gas-phase dissociative ionization e⁻ + Et2O → OEt⁺ (rearranged) + C2H5 + 2 e⁻, parent molecule: diethyl ether | r2SCAN-D4//ωB97X-D3(BJ) | reaction threshold energy from thermochemistry at 0 K 9.62 eV
dissociative electron ionisation of an isolated RhI(CO)2 molecule into Rh(CO)2⁺, atomic iodine and 2 outgoing electrons | CCSD(T)//ωB97X-D3(BJ) (remark: not checked against measurements; a ground state's spin is unsure) | reaction threshold energy from thermochemistry at 0 K 10.48 eV
gas-phase ion-pair formation e⁻ + ZnH(OSiMe3) → Zn(OSiMe3)⁺ (rearranged) + H⁻ + e⁻ | ωB97M-V//ωB97X-D3(BJ) (remark: not checked against measurements) | reaction threshold energy from thermochemistry at 0 K 8.78 eV
dissociative electron ionisation of an isolated MoF3(NH2) molecule into MoF2(NH2)⁺, atomic fluorine and 2 outgoing electrons | CCSD(T)//ωB97X-D3(BJ) (remark: not checked against measurements) | reaction threshold energy from thermochemistry at 0 K 12.93 eV
gas-phase DEA reaction OsOF4 + e⁻ → OsF4⁻ + O | PBE0-D3(BJ)//ωB97X-D3(BJ) (remark: not checked against measurements) | reaction threshold energy from thermochemistry at 0 K 0.77 eV
gas-phase dissociative electron attachment e⁻ + Al(nBu)Cl2 → AlCl2 + nBu⁻ | PBE0-D3(BJ)//ωB97X-D3(BJ) (remark: not checked against measurements) | reaction threshold energy from thermochemistry at 0 K 3.46 eV
the gas-phase ion-pair formation e⁻ + GaMe2(OCH2CF3) → GaMe2⁺ + OCH2CF3⁻ + e⁻ | r2SCAN-D4//ωB97X-D3(BJ) (remark: not checked against measurements) | reaction threshold energy from thermochemistry at 0 K 7.74 eV
dissociative electron attachment to gas-phase SnF(NH2)3 forming NH2⁻ and SnF(NH2)2 | PBE0-D3(BJ)//ωB97X-D3(BJ) (remark: not checked against measurements) | reaction threshold energy from thermochemistry at 0 K 2.41 eV
electron-induced heterolytic cleavage MoF3Cl → MoF2Cl⁺ + F⁻ in the gas phase | CCSD(T)//ωB97X-D3(BJ) (remark: not checked against measurements) | reaction threshold energy from thermochemistry at 0 K 10.42 eV
the gas-phase dissociative ionization e⁻ + MoOBr3 → MoBr3 + O⁺ + 2 e⁻ | PBE0-D3(BJ)//ωB97X-D3(BJ) (remark: not checked against measurements) | reaction threshold energy from thermochemistry at 0 K 19.70 eV
gas-phase DEA reaction MoClBr + e⁻ → MoCl⁻ + Br | PBE0-D3(BJ)//ωB97X-D3(BJ) (remark: not checked against measurements; a ground state's spin is unsure) | reaction threshold energy from thermochemistry at 0 K 2.18 eV
gas-phase dissociative electron attachment e⁻ + GaEt → Ga + C2H5⁻ | PBE0-D3(BJ)//ωB97X-D3(BJ) (remark: not checked against measurements) | reaction threshold energy from thermochemistry at 0 K 2.71 eV
gas-phase dissociative electron attachment e⁻ + AcOnBu → CH3CH2CH2CH2OCO⁻ + CH3, parent molecule: butyl acetate | r2SCAN-D4//ωB97X-D3(BJ) (remark: not checked against measurements) | reaction threshold energy from thermochemistry at 0 K 2.51 eV
gas-phase dissociative electron attachment e⁻ + SiH2(tBu) → SiH(tBu) + H⁻ | B2GP-PLYP-D3(BJ)//ωB97X-D3(BJ) (remark: not checked against measurements) | reaction threshold energy from thermochemistry at 0 K 2.41 eV
gas-phase dissociative electron attachment e⁻ + Nb(O)Me2 → NbMe2 + O⁻ | PBE0-D3(BJ)//ωB97X-D3(BJ) (remark: not checked against measurements) | reaction threshold energy from thermochemistry at 0 K 6.17 eV
gas-phase ion-pair formation e⁻ + AlEtCl2 → AlCl2⁻ + C2H5⁺ + e⁻ | ωB97M-V//ωB97X-D3(BJ) (remark: not checked against measurements) | reaction threshold energy from thermochemistry at 0 K 8.98 eV
gas-phase dissociative electron attachment e⁻ + SnMe3(NHtBu) → SnMe3⁻ + NHtBu | B2GP-PLYP-D3(BJ)//ωB97X-D3(BJ) (remark: not checked against measurements) | reaction threshold energy from thermochemistry at 0 K 1.53 eV
the gas-phase dissociative electron attachment e⁻ + MoO(NMe2) → Mo(NMe2) + O⁻ | ωB97M-V//ωB97X-D3(BJ) (remark: not checked against measurements; unsure, as CCSD(T) disagrees) | reaction threshold energy from thermochemistry at 0 K 5.08 eV
gas-phase electron-impact dissociative ionization e + SiF(NH2)3 → SiF(NH2)2⁺ + NH2 + 2e | CCSD(T)//ωB97X-D3(BJ) (remark: not checked against measurements) | reaction threshold energy from thermochemistry at 0 K 11.24 eV
the gas-phase ion-pair formation e⁻ + WO2(OH)(OtBu) → WO2(OtBu)⁺ + OH⁻ + e⁻ | r2SCAN-D4//ωB97X-D3(BJ) (remark: not checked against measurements) | reaction threshold energy from thermochemistry at 0 K 11.82 eV
the gas-phase dissociative electron attachment e⁻ + CH3I → CH3⁻ + I | PBE0-D3(BJ)//ωB97X-D3(BJ) (remark: not checked against measurements) | reaction threshold energy from thermochemistry at 0 K 2.45 eV
gas-phase DEA reaction OsO2Cl + e⁻ → OsO2⁻ + Cl | PBE0-D3(BJ)//ωB97X-D3(BJ) (remark: not checked against measurements) | reaction threshold energy from thermochemistry at 0 K 1.34 eV
dissociative electron ionisation of an isolated SnClBr3 molecule into SnClBr2⁺, atomic bromine and 2 outgoing electrons | CCSD(T)//ωB97X-D3(BJ) (remark: not checked against measurements) | reaction threshold energy from thermochemistry at 0 K 11.34 eV
dissociative electron ionisation of an isolated SiH(NH2)2 molecule into Si(NH2)2⁺, atomic hydrogen and 2 outgoing electrons | ωB97M-V//ωB97X-D3(BJ) (remark: not checked against measurements) | reaction threshold energy from thermochemistry at 0 K 9.85 eV